DFT results

Formula & Symmetry & System & Method & Electron work function [eV] \\
\hline
Co1 Sn1 Tc1 Ti1 & F$\bar{4}$3m, #216 & (110) facet, film thickness 6.5 Å & r2SCAN & 4.38 \\
CoPd2 & Immm & (001) surface, 12.1 Å film & PBEsol & 4.73 \\
Ti4CoBi2 & I4/mcm & (101) surface, 8.7 Å film & LDA & 4.02 \\
La3 Ni2 Rh1 Sn3 & P$\bar{6}$2m, #189 & (10$\bar{1}$0) facet, film thickness 12.8 Å & r2SCAN & 2.67 \\